DFT results

interstitial H near the interface of HfO2 on In-terminated InP(001) (0.1 Å into the amorphous HfO2 from interface 2, the lower cation-terminated (001) face of InP against HfO2, bonded to 1 O at charge +1, bonded to 1 O at charge -1) was studied in HISS (remark: one site in one model; shallow levels aren't counted; includes a wider rearrangement of the stack; the H stays a proton, with its electrons on the stack's own atoms), where its q(E_F = E_VBM), InP equals 1 e and its lowest-energy charge state with the Fermi level at the InP CBM equals -1 e.
P-on-In defect near the interface of Al2O3 on an In-terminated InP(001) substrate (0.9 Å into the InP from interface 1, the upper cation-terminated (001) face of InP against Al2O3, at a site bonded to 3 O + 2 P) was studied in HISS (remark: one site in one model; shallow levels aren't counted), where its q(E_F = E_VBM), InP equals 0.00 e and its lowest-energy charge state with the Fermi level at the InP CBM equals -1 e.